Computed values

Ru3CoNiAl5 in P4mm, no. 99; GGA-PBEsol; a: 2.948 angstrom; c: 14.46 angstrom; density: 7.341 g/cm³; mean nearest-neighbour (NN) spacing: 2.526 angstrom; shortest nearest-neighbor distance: 2.505 angstrom
skippenite (Bi2Se2Te) in R-3m, I substituting for Se, 1 in 14; r2SCAN+D3(BJ); a: 4.279 angstrom; c: 30.02 angstrom; average distance from the dopant site to its 3 nearest neighbors: 3.222 angstrom; per-atom volume change ΔV/V_0: 2.261 %
monoclinic tantalum ditelluride in C2/m, no. 12, substitutional Hf on the Ta site (HfTa) (site 1 of 2), 1 in 9; r2SCAN+D3(BJ); a: 14.87 angstrom; length of lattice vector b: 3.675 angstrom; c: 9.453 angstrom; average distance from the dopant site to its 6 nearest neighbors: 2.873 angstrom; per-atom volume change ΔV/V_0: 1.244 %
double perovskite MgLa2GeO6, substitutional Sr on the La site (SrLa), 1 in 6; r2SCAN meta-GGA; a: 5.523 angstrom; c: 13.34 angstrom; average distance from the dopant site to its 3 nearest neighbors: 2.538 angstrom; per-atom volume change ΔV/V_0: 0.100 %
MgCu2SiS3Se in Cm; r2SCAN meta-GGA; a: 7.730 angstrom; length of lattice vector b: 7.720 angstrom; c: 6.440 angstrom
Ga4Al2AsSb5 in P1, no. 1; r2SCAN meta-GGA; a: 4.295 angstrom; length of lattice vector b: 8.598 angstrom; c: 9.589 angstrom
ordered Ga0.4Al0.6As0.2Sb0.8 in P1, no. 1, substitutional Pb on the Al site (PbAl) (site 2 of 3), 1 in 12; r2SCAN meta-GGA; a: 4.321 angstrom; length of lattice vector b: 6.092 angstrom; c: 11.43 angstrom; average distance from the dopant site to its 4 nearest neighbors: 2.886 angstrom; per-atom volume change ΔV/V_0: 2.074 %
HfTi4C2N3 in I4mm, no. 107; r2SCAN meta-GGA; a: 3.070 angstrom; c: 21.77 angstrom; density: 7.054 g/cm³; mean nearest-neighbour (NN) spacing: 2.112 angstrom; shortest nearest-neighbor distance: 2.035 angstrom